DFT results

Compound, Space group, observed, Functional, Bulk modulus B [GPa]
Si₂SnC, P31m, -, r²SCAN, 112
ordered GaAs₀.₇₅P₀.₂₅, P4̄3m, -, PBE+D3(BJ), 73
WMoS₂Se₂, Pm, -, SevenNet-l3i5+D3(BJ) (machine-learned potential), 52
PdNiSi₂, Pmn2₁, -, PBEsol, 176
chalcopyrite CdGeAs2, I-42d, bulk modulus 70 GPa, r²SCAN, 61
sodium metaantimonite, C2/c, -, PBE, 30
ordered CdSe₀.₅S₀.₅, P4̄m2, -, PBE, 49
SnSeS, Imma, -, r²SCAN, 41
AgInS2, C2/m, "AgInS2 (chalcopyrite, I-42d): bulk modulus 54.1 GPa", r²SCAN+D4, 80
ordered IrGe₀.₅Si₀.₅, P2₁, -, SevenNet-l3i5 (machine-learned potential), 127
ordered NiGe₀.₅Si₀.₅, Pmn2₁, -, PET-OMat-S (machine-learned potential), 148
Mg₃ZnSe₃S, P4/mmm, -, PBEsol, 72